Calculated properties

molybdenum dinitride [#181] by r2SCAN (remark: doubtful: two programs disagree under PBEsol) => E_form -0.11 eV per atom
CdLiN [#160] by PBEsol => E_form -0.26 eV per atom
MoGaB4 [Immm] by HSE06 => E_form 0.07 eV per atom
ClI5Rb2Zr [#107] by mBEEF => E_form -1.61 eV per atom
La3SSb2 [#164] by r2SCAN => E_form -1.81 eV per atom
IN3Sr [#11] by PBEsol+D3(BJ) => E_form -0.86 eV per atom
CuAl2-type CuIn2 [#140] by r2SCAN => E_form -0.02 eV per atom
NbRbSe4Tl2 [#121] by HSE06 => E_form -0.86 eV per atom
GeIr3Sr2 [#166] by HSE06 (remark: doubtful: it includes the strain energy of another functional's geometry) => E_form -0.38 eV per atom
BiInO2 [#166] by RPA@r2SCAN => E_form -1.37 eV per atom
Cd3HgS6Zn2 [#156] by PET-OMat-S (machine-learned potential) => E_form -0.59 eV per atom
Os4Al3Si [P4/mmm] by PBEsol => E_form -0.40 eV per atom